Computed values

Within EV93, trigonal LiRhSe₂ (P3̄m1) (remark: doubtful) is found to have an electron effective mass of 0.33 electron masses. Within AM05, triclinic SrAg₂SiSSe₃ (P1) is found to have an electron effective mass of 0.21 electron masses. rhombohedral YHgNS (R3̄m) was studied in r²SCAN+D3(BJ), where its electron effective mass equals 0.18 electron masses. Ag2GaBS4 (I-4) was studied in DFT-PBEsol, where its electron effective mass equals 0.19 electron masses. ZnCd3O8 (R-3) was studied in DFT-r2SCAN (remark: doubtful), where its electron effective mass equals 1.43 electron masses. Within DFT-HSE06, trigonal Sr₂PbS₃ (P3̄m1) is found to have an electron effective mass of 0.33 electron masses. Within DFT-HSE06, Pb2ScNbO6 (P4/mmm) (remark: doubtful) is found to have an electron effective mass of 0.46 electron masses. tetragonal Cd₅S₂Te₃ (I4̄m2) was studied in DFT-PBEsol, where its electron effective mass equals 0.06 electron masses. MgZn6Se6Te (R3m) was studied in DFT-r2SCAN, where its electron effective mass equals 0.13 electron masses. Within revTPSS, tetragonal MgTeO₄ (I4̄) is found to have an electron effective mass of 0.80 electron masses. Within DFT-PBEsol, rhombohedral CaLi₄P₂ (R3̄m) is found to have an electron effective mass of 0.42 electron masses. Within r²SCAN+D3(BJ)-ATM, La4Y2O9 (P-3m1) is found to have an electron effective mass of 1.17 electron masses. rhombohedral GeAs₂S₄ (R3̄m) was studied in DFT (LDA), where its electron effective mass equals 0.21 electron masses. Within r²SCAN+D4, BiSb3Te6 (Pm) is found to have an electron effective mass of 0.12 electron masses. cubic TeSnO₄ (P2₁3) was studied in DFT-PBEsol, where its electron effective mass equals 0.95 electron masses. Within r²SCAN+D3(BJ), monoclinic Fr₄K₂IBr₅ (Cm) is found to have an electron effective mass of 0.35 electron masses. Within DFT-PBEsol, tetragonal NaHgBiS₄ (I4̄) is found to have an electron effective mass of 0.37 electron masses. Within r²SCAN+rVV10+SOC, orthorhombic KBaI₃ (Cmcm) is found to have an electron effective mass of 0.72 electron masses. Within DFT-PBEsol, Cs2CdMgI2Br4 (I4/mmm) is found to have an electron effective mass of 0.19 electron masses. Within TASK, orthorhombic ScBa₂TaO₆ (Amm2) (remark: doubtful) is found to have an electron effective mass of 0.70 electron masses. Within rev-vdW-DF2, trigonal HgGaCl (P3m1) is found to have an electron effective mass of 0.34 electron masses. Within DFT-r2SCAN, triclinic Sc₃CuO₆ (P1̄) is found to have an electron effective mass of 1.59 electron masses. hexagonal Al₃NP₂ (P6₃mc) was studied in rMGGAC, where its electron effective mass equals 0.24 electron masses. orthorhombic CuGa₂AsSeS (C222₁) was studied in DFT-r2SCAN, where its electron effective mass equals 0.07 electron masses. trigonal YScAlN₃ (P3m1) (+2% uniaxial strain along [0001]) was studied in DFT-PBEsol (remark: doubtful: the gap is so narrow that the bands may be inverted), where its electron effective mass equals 0.27 electron masses. cubic Ge₆SiO₈ (F4̄3m) was studied in DFT-r2SCAN, where its electron effective mass equals 0.57 electron masses. Within rVV10, monoclinic Bi₄O₂S₂TeSe (Cm) is found to have an electron effective mass of 0.24 electron masses. Within DFT-r2SCAN, monoclinic Ga₂S₂Te (Cc) is found to have an electron effective mass of 0.30 electron masses. tetragonal Li₂GaAlO₄ (I4̄) was studied in DFT-r2SCAN, where its electron effective mass equals 0.46 electron masses. RbMgInBr6 (P312) was studied in optPBE-vdW, where its electron effective mass equals 0.58 electron masses. Within r²SCAN+D4, cubic Cs₃TeO₄F (P4̄3m) is found to have an electron effective mass of 0.71 electron masses. Within AM05, orthorhombic KNa₂CdH₅ (Immm) is found to have an electron effective mass of 0.37 electron masses.